1. H added to a Ga vacancy near the interface of amorphous Al2O3 on amorphous InGaZnO4, depth in a-InGaZnO4 = 2.2 Å, relative to interface 1: HSE06 hybrid DFT (remark: one site in one model; the passivant doesn't stay bonded at the defect; its depth differs with its charge; this method missed its lab check) Fermi contact coupling of 17O at the atom carrying the most spin, charge state +1 -53.3 MHz
2. O vacancy with 2 added H atoms near the amorphous SiO2/amorphous InGaZnO4 interface, depth in a-SiO2 = 0.3 Å, relative to interface 1: HSE06 hybrid DFT (remark: one site in one model; this method missed its lab check) Fermi contact coupling of 17O at the atom carrying the most spin, charge state +1 -21.6 MHz